Calculated properties

An In atom (bonded to 5 O; to 4 O without the defect; 3.87 Å from the defect) at interstitial H (charge -1; as a hydroxyl; nearest metals Zn at 2.5 Å, In at 2.5 Å, In at 2.6 Å, Zn at 2.6 Å and In at 3.6 Å) in amorphous InGaZnO4 of low density (5.24 g/cm³) was studied in DFT (r2SCAN) (remark: not checked against measurements; a learned potential made the glass; metals trap two of the electrons, and in HSE06 such forms are almost never as stable as charge +1; includes a lasting rearrangement of the glass; without the cell's charged background, about 0.2 eV higher per unit of positive charge; with the core hole its sign may differ), where its initial-state In 1s core-level binding energy shift relative to the In average in the defect-free film equals 0.18 eV and its change in the atom's initial-state In 1s binding energy on introducing the defect equals 0.20 eV.
Ni(CH3)Cl adsorbed on Al/Ni-terminated NiAl(110) was studied in optB88-vdW//rev-vdW-DF2 (remark: the same calculation in rev-vdW-DF2 missed its lab check), where its E_f (vs. Ni(s), CH4(g), HCl(g), H2(g)) equals -0.16 eV.
titanium trialuminide(1 0 1) (I4/mmm) (outer planes as cut: Al/Ti/Al/Al at depths of 0.0/0.9/1.8/2.6 Å, axes: 3.8 × 3.8 × 8.6 Å) was studied in r²SCAN+rVV10//rev-vdW-DF2 (remark: not checked against measurements), where its surface energy per unit area (at mid-range chemical potentials) equals 2.45 J m-2.
An O atom (bonded to 3 In; 2.24 Å from the defect) at an O vacancy holding two H (charge +2; as one H on metal and a hydroxyl; the missing O was bonded to 4 In and 1 Zn; nearest metals Zn at 2.0 Å, In at 2.3 Å, In at 2.6 Å, In at 2.7 Å and In at 2.8 Å) in amorphous In-Zn oxide (In:Zn = 5:1) was studied in LAK on r²SCAN geometries (remark: such values missed their lab check; a learned potential made the glass), where its ¹⁷O C_Q equals 2.61 MHz.
Within r²SCAN+rVV10, a short-circuited Al(001)/KNbO3(001)/Al(001) capacitor with a tetragonal P4mm film (16 cation planes thick, ending in NbO2 below and KO above, fcc Al strained to fit the film, abrupt single-domain model, polarized toward the top interface, at the interface that the polarization points toward) (remark: not checked against measurements; an electrode reconstructed) is found to have a 2D density of O(film)···Al(electrode) close contacts of 6.3 per nm², a minimum distance between O in the film and Al in the electrode of 1.77 angstrom, a ⟨d⟩ of O(film)–Al(electrode) contacts of 1.77 angstrom, a 2D density of K(film)···Al(electrode) close contacts of 31.7 per nm², a minimum distance between K in the film and Al in the electrode of 3.12 angstrom and a ⟨d⟩ of K(film)–Al(electrode) contacts of 3.41 angstrom.
Within HSE06 + Boltzmann transport with a constant mean free path, YRh3Si2 (Imma) (r2SCAN structure, axes c < a < b) (remark: not checked against measurements) is found to have a transverse ordinary magnetoresistance Δρ/ρ_0 (three-axis mean, B × mean free path = 100 T·nm) of 2.3 %, a transverse ordinary magnetoresistance Δρ/ρ_0 (three-axis mean, B × mean free path = 1000 T·nm) of 79 %, an orbital LMR at B × MFP = 100 T nm (mean of three axes) of 0.84 % and an orbital LMR at B × MFP = 1000 T nm (mean of three axes) of 14 %.
Within PBE0-D3(BJ)//ωB97X-D3(BJ), gas-phase MoCl(CO)2 fragmenting into Mo(CO)2 and atomic chlorine (remark: not checked against measurements; a ground state's spin is unsure) is found to have a BDE at 0 K of 4.31 eV.
Within LAK, Ba3Ge5 (Cmcm) (r2SCAN cell and atomic positions, with c > a > b) is found to have a Fermi velocity averaged over the Fermi surface of 3.63 ×10⁵ m/s.
A C atom (bonded to 3 H and C; C-C 1.54 Å; the lower in binding energy of 2 such; one of 3 alike) of gaseous 2,2,6,6-tetramethyl-3,5-heptanedione (enol) (Hthd) (isolated molecule) was studied in r²SCAN+rVV10, where its C-H bond distance equals 1.09 angstrom.
The reaction Ru(C5H5)* + H2 → RuH* + CpH on amorphous Si3N4 with 4.3 NH2 and 4.3 NH per nm², carrying the product of N-H* + RuCp2 → N-Ru(C5H5)* + CpH (1.16 nm² cell, gas at 10 Pa) was studied in transition-state theory on optB88-vdW//r²SCAN+rVV10 (remark: not checked against measurements; from a constrained structure, not a true saddle; its edge-sharing tetrahedra may be unusually reactive; one patch of a glass that a learned potential made; the reference surface relaxed to a lower form; the slab has a lower form; the surface rearranged as it relaxed; with estimated vibrations), where its log10(r_net / s⁻¹) per site at 150 °C, competing reactions neglected equals -27.6, its log10(r_net / s⁻¹) per site at 250 °C, competing reactions neglected equals -21.0, its log10(r_net / s⁻¹) per site at 350 °C, competing reactions neglected equals -16.6 and its log10(r_net / s⁻¹) per site at 450 °C, competing reactions neglected equals -13.4.
Au2Bi (Fd-3m) (cell and coordinates from the r²SCAN meta-GGA) was studied in DFT (r2SCAN), where its Fermi velocity averaged over the Fermi surface equals 9.09 ×10⁵ m/s.
The ligand transfer F* + SiCl2(CH3)2 → Cl* + SiFCl(CH3)2, which hands Cl to a top Mg atom (originally bonded to 5 F) on MgF2(110) (1.58 nm² cell) was studied in transition-state theory on r²SCAN+rVV10 (remark: this method missed its lab check on barriers), where its lg(r/s⁻¹) per free surface site at 150 °C, starting from the gas at a pressure of 1 Torr equals 1.1, its lg(r/s⁻¹) per free surface site at 250 °C, starting from the gas at a pressure of 1 Torr equals 0.9, its lg(r/s⁻¹) per free surface site at 350 °C, starting from the gas at a pressure of 1 Torr equals 0.8, its common logarithm of the elementary-step rate constant in s⁻¹ at 150 °C, referenced to the adsorbed state equals 1.1, its common logarithm of the elementary-step rate constant in s⁻¹ at 250 °C, referenced to the adsorbed state equals 3.2 and its common logarithm of the elementary-step rate constant in s⁻¹ at 350 °C, referenced to the adsorbed state equals 4.6.